Within DFT-PBE, LiAgF2 (R-3m) (-3% uniaxial strain along [1-100], other dimensions held) (remark: doubtful) is found to have a harmonic mean of the directional hole effective masses of 1.100 m_0. Within DFT-PBE, monoclinic HfO2 (P21/c) is found to have a harmonic mean of the directional hole effective masses of 2.390 m_0. Within MS2, ordered ScGa0.5Al0.5O3 (R3) (+3% biaxial strain in the (0001) plane) is found to have a harmonic mean of the directional hole effective masses of 1.058 m_0. An isolated sheet of SnMgO2 (tin magnesium oxide) (+2% biaxial strain in its plane) was studied in DFT (LDA) (remark: doubtful: it relaxed to a cell whose proportions differ from the given one's by over 8%), where its harmonic mean of the directional hole effective masses equals 1.199 m_0, its energy difference ΔE with respect to the unstrained lattice equals 5.217 meV per atom and its mean in-plane 2D stress (positive = tensile) equals 3.217 N/m. YSc3In3N7 (yttrium scandium indium nitride) (R3m) was studied in DFT (r2SCAN), where its harmonic mean of the directional hole effective masses equals 0.440 m_0. ZrSi2O6 (C222) (+2.4% biaxial strain in the (001) plane) was studied in DFT (LDA) (remark: doubtful), where its harmonic mean of the directional hole effective masses equals 1.850 m_0. Within DFT-PBE, ordered Cs0.5Rb0.5PbF3 (P4/mmm) is found to have a harmonic mean of the directional hole effective masses of 0.385 m_0. Ga6AlSb7 (gallium aluminum antimonide) (Imm2) (at 3 GPa) was studied in DFT (r2SCAN), where its harmonic mean of the directional hole effective masses equals 0.108 m_0. Cs2AgBiF6 (cesium silver bismuth fluoride) (Fm-3m) was studied in DFT-PBE, where its harmonic mean of the directional hole effective masses equals 0.754 m_0. BaSrHfSnO6 (Pmmm) (+1.6% uniaxial strain along [010]) was studied in DFT (r2SCAN) (remark: doubtful), where its harmonic mean of the directional hole effective masses equals 1.210 m_0. Within DFT (r2SCAN), ordered In0.375Al0.625As (P3m1) is found to have a harmonic mean of the directional hole effective masses of 0.252 m_0. YGa2Al3N6 (yttrium gallium aluminum nitride) (P3m1) (+3% biaxial strain in the (11-20) plane, other dimensions held) was studied in GLLB-SC, where its harmonic mean of the directional hole effective masses equals 0.631 m_0. Na3LiNb4O12 (C2) (+1.5% biaxial strain in the (001) plane) was studied in DFT-PBEsol (remark: doubtful), where its harmonic mean of the directional hole effective masses equals 2.538 m_0. Within DFT (LDA), Ca3AsI3 (Pm-3m) is found to have a harmonic mean of the directional hole effective masses of 0.286 m_0, a Voigt–Reuss–Hill shear modulus of 23.28 GPa, an E_VRH of 57.78 GPa, an elastic constant C11 of 89.16 GPa and an elastic constant C12 of 11.16 GPa. Within DFT-PBE, LaLu5Al2O12 (lanthanum lutetium aluminum oxide) (Cm) (remark: doubtful) is found to have a harmonic mean of the directional hole effective masses of 2.054 m_0. ScTaO4 (P21) (+3% biaxial strain in the (100) plane) was studied in DFT (LDA), where its harmonic mean of the directional hole effective masses equals 1.027 m_0, its energy difference ΔE with respect to the unstrained lattice equals 24.00 meV per atom and its avg. in-plane stress (+ = tension) equals 11.69 GPa.